First-principles data

- CaIn2Bi [I-4m2]: r2SCAN+rVV10 computed band gap with spin-orbit coupling 0.00 eV
- Ba2Pd6InB [R-3m]: r²SCAN plasma frequency 3.15 eV, rms Fermi velocity 4.40 ×10⁵ m/s, resistivity times mean free path 23.4 ×10⁻¹⁶ Ω m², lowest plasma frequency 2.92 eV, highest plasma frequency 3.26 eV, resistivity times mean free path along best axis 22.9 ×10⁻¹⁶ Ω m²
- NaIn(CO3)2 [R-3]: r2SCAN+SOC r2SCAN gap with the coupling 4.23 eV
- C6H6CeNO8S [P-1]: r2SCAN+rVV10 (remark: One compound that might be among its lowest competing phases, Ce2(SO4)3·4H2O (space group P2_1/c, with 116 atoms in its primitive cell), went uncalculated, so the energy above the hull may be too low) energy above hull 206 meV/atom
- K2LiNpSe4 [P2/m]: r2SCAN+rVV10 mean Bader basin volume (K) 21.3 Å³, mean Bader basin volume (Li) 4.1 Å³, mean Bader basin volume (Np) 19.8 Å³, mean Bader basin volume (Se) 38.2 Å³
- K3ErSc2Te6 [C2/m]: r2SCAN+rVV10 distance to the next valence band 0.00 eV
- AuIn8Bi2 [C2/m]: r²SCAN field gradient Vzz (Bi) 22.2 ×10²¹ V/m², field gradient's asymmetry (Bi) 0.33, quadrupole coupling size (Bi) 226 MHz, highest NQR line (Bi) 37.4 MHz
- SrY5Ag6 [Cmmm]: r²SCAN electrons per atom (filled shells, Y 4d) 2.2, band centre from the Fermi level (filled shells, Y 4d) -1.81 eV, electrons per atom (filled shells, Ag 4d) 9.8, band centre from the Fermi level (filled shells, Ag 4d) -5.17 eV
- C11H12FIN4O3 [P1]: r2SCAN+rVV10 electron density of states mass 3.5 m_e, effective density of conduction states at 300 K 1.6e+20 per cm³, distance to the next conduction band 0.57 eV, hole mass 3.0 m_e, hole density of states mass 3.2 m_e, effective density of valence states at 300 K 1.4e+20 per cm³
- BaAu3In2 [Cmcm]: r²SCAN mean Bader charge (Ba) 1.38 e, mean Bader charge (Au) -0.84 e, mean Bader charge (In) 0.56 e
- KLiNpCl5 [C2/c]: r2SCAN+rVV10 electron mass (along c) 46 m_e
- Ti3NbSn2 [P-3m1]: r²SCAN log moment slope with log volume 8.39, hydrostatic bulk modulus 127 GPa
- K2Sc2Bi2Se [I4/mmm]: r2SCAN+rVV10 colour CIELAB (L*) 69, colour CIELAB (a*) -4, colour CIELAB (b*) -1, colour CIELAB (C*) 4
- K4Mg3VF12 [Im-3m]: r2SCAN+U bulk modulus 78 GPa
- HfTe2S6 [C2/m]: r2SCAN+rVV10 gap slope with pressure -29.6 meV/GPa, computed gap slope with log volume 0.77 eV, computed least direct gap slope with log volume 0.65 eV, hydrostatic bulk modulus 25.8 GPa
- MgCoBr4 [C2/m]: r2SCAN+U+rVV10 mean Bader charge (Mg) 1.71 e, mean Bader charge (Co) 1.14 e, mean Bader charge (Br) -0.71 e